Cd₂OS [Cmc2₁] / r2SCAN / S a-axis RMS displacement at 298 K: 0.108 Å / rms vibrational amplitude of S in the b direction at 298 K: 0.117 Å / root mean square atomic displacement (S, ∥ c, 298 K): 0.136 Å
hafnium ruthenium antimonide (Hf₂Ru₃Sb₂) [R3m], CB electrons / HSE06 + SOC / thermopower at 600 K for a doping level of 1e+18 cm⁻³: -848 uV/K / thermopower at 600 K for a doping level of 1e+19 cm⁻³: -652 uV/K / thermopower at 600 K for a doping level of 1e+20 cm⁻³: -454 uV/K / thermopower at 600 K for a doping level of 1e+21 cm⁻³: -260 uV/K
Ag₄TeO₅ [I4/m] / HSE06 + SOC / intrinsic Seebeck coefficient at 600 K: -579 uV/K / intrinsic Seebeck coefficient at 900 K: -404 uV/K
YAlTeO₆ [P-31c], tellurium vacancy defect (VTe) / r²SCAN with HSE06 band edges / N_unpaired (q = +4): 0.00 / N_unpaired (q = +3): 1 / N_unpaired (q = +2): 2
SrFe₂(P₂O₇)₂ [P-1] / r²SCAN + SOC / anisotropy constant K: 0.034 MJ/m³ / magnetocrystalline anisotropy energy: 0.027 meV per magnetic atom
copper oxide (Cu₂O) [Cmcm] / r2SCAN / m*_pol (electron): 1.3 m₀ / effective mass of the hole polaron: 1.1 m₀
calcium cobalt osmium oxide (CaCoOsO₆) [P312] / r²SCAN+U / cobalt electric field gradient (EFG) asymmetry parameter: 0.58
cesium vanadium oxide (CsVO₃) [Pbcm], hole-type charge carriers / HSE06 + SOC (remark: The holes are so heavy that they may hop rather than move in bands, which the calculation assumes) / thermopower at 300 K for a doping level of 1e+18 cm⁻³: 810 uV/K / thermopower at 300 K for a doping level of 1e+19 cm⁻³: 612 uV/K / thermopower at 300 K for a doping level of 1e+20 cm⁻³: 414 uV/K / thermopower at 300 K for a doping level of 1e+21 cm⁻³: 218 uV/K
copper molybdenum telluride (Cu₂MoTe₄) [I-42m], CB electrons / HSE06 + SOC / thermopower at 600 K for a doping level of 1e+18 cm⁻³: -654 uV/K / thermopower at 600 K for a doping level of 1e+19 cm⁻³: -494 uV/K / thermopower at 600 K for a doping level of 1e+20 cm⁻³: -304 uV/K / thermopower at 600 K for a doping level of 1e+21 cm⁻³: -151 uV/K
iron vanadium selenide (FeVSe₃) [P2₁] / HSE06 / computed E_g^dir: 1.54 eV
SrAu₂In intermetallic [R-3m], 197Au Mössbauer parameters / r2SCAN / ΔE_Q(Au): 2.31 mm/s / principal EFG component V_zz at the Au site: 21.8 ×10²¹ V/m² / gold electric field gradient (EFG) asymmetry parameter: 0.00
Ag₄Au₂Bi₃ intermetallic [C2/m] / r2SCAN / principal EFG component V_zz at the Au site: 13.4 ×10²¹ V/m² / gold electric field gradient (EFG) asymmetry parameter: 0.13 / magnitude of C_Q(Au): 177 MHz / highest nuclear quadrupole resonance frequency of gold: 88.7 MHz
cesium samarium sulfide (CsSmS₂) [R-3m], hole-type charge carriers / r²SCAN + SOC / peak τ-scaled power factor σS²/τ at 300 K under the constraint abs(S) ≥ 100 μV K⁻¹: 9.1 ×10¹⁰ W/(m K² s)
Mg4PtCu2 [R-3m] / r2SCAN / principal EFG component V_zz at the Pt site: -2.37 ×10²¹ V/m² / platinum electric field gradient (EFG) asymmetry parameter: 0.00
Ti2FeCoIr2In2 [P-4m2] / r2SCAN / principal EFG component V_zz at the Fe site: -1.93 ×10²¹ V/m²
TeSeO₄ [Cc], niobium dopant on a tellurium site (NbTe), in the growth environment that most promotes this defect / r²SCAN with HSE06 band edges / energy of formation for net charge +1 with the electron chemical potential at the VBM: -0.96 eV / energy of formation for net charge 0 with the electron chemical potential at the VBM: 2.08 eV / energy of formation for net charge -1 with the electron chemical potential at the VBM: 4.73 eV / energy of formation for net charge -2 with the electron chemical potential at the VBM: 7.21 eV / energy of formation for net charge -3 with the electron chemical potential at the VBM: 9.58 eV
Mg₂Ge₃O₈ [C2/m], aluminum dopant on a germanium site (AlGe), 2a site, fractional coordinates 0, 0, 0, growth limit where the defect forms most readily / r²SCAN with HSE06 band edges (remark: further charges may be stable) / energy of formation for net charge +1 with the electron chemical potential at the VBM: 2.56 eV
FeIr₂ intermetallic [C2/m] / r²SCAN + SOC / anisotropy constant K: 0.99 MJ/m³ / magnetocrystalline anisotropy energy: 0.25 meV per magnetic atom
cesium rubidium manganese hydride (Cs₂RbMnH₆) [I4/mmm] / r2SCAN / d_NN(Mn–H): 1.71 Å / d_NN(Rb–H): 2.76 Å / d_NN(Cs–H): 3.19 Å
CeAuAl3 [I4mm] / r2SCAN / principal EFG component V_zz at the Au site: -1.18 ×10²¹ V/m² / gold electric field gradient (EFG) asymmetry parameter: 0.13 / magnitude of C_Q(Au): 15.5 MHz / highest nuclear quadrupole resonance frequency of gold: 7.79 MHz
CrRh5Cu2 [I4/mmm] / r²SCAN + SOC / μ_orb of Cr (spins ∥ c): 0.011 μB / chromium orbital moment m_orb for S ∥ a: 0.018 μB
Au3ZrTe4 [P-43m] / r²SCAN+rVV10 / principal EFG component V_zz at the Au site: -8.67 ×10²¹ V/m² / gold electric field gradient (EFG) asymmetry parameter: 0.00 / magnitude of C_Q(Au): 115 MHz / highest nuclear quadrupole resonance frequency of gold: 57.3 MHz
Fe₃Ni₂Pd intermetallic [Cmmm] / r²SCAN + SOC / μ_orb of Pd (spins ∥ c): 0.029 μB / palladium orbital moment m_orb for S ∥ a: 0.030 μB
Mn₂CrAl intermetallic [P4/mmm] / r²SCAN + SOC / anisotropy constant K: 0.075 MJ/m³ / magnetocrystalline anisotropy energy: 0.0089 meV per magnetic atom / magnetic anisotropy field H_K: 0.22 T / dimensionless magnetic hardness (κ): 0.36 / upper bound on (BH)_max: 110 kJ/m³